Within MS0, Ru substituting for Be in BeO in P42/mnm (1 in 16) is found to have a total magnetization of the cell of 2 μ_B and a maximum spin magnetic moment on a single atom of 1.516 μ_B. The neutral O vacancy (V_{O}) (site 1 of 3) in FeSO4 (ferrous sulfate) in No. 31 (24-atom cell) was studied in MGGAC (remark: not the ground state), where its total magnetization of the cell equals 16 μ_B and its maximum spin magnetic moment on a single atom equals 3.737 μ_B.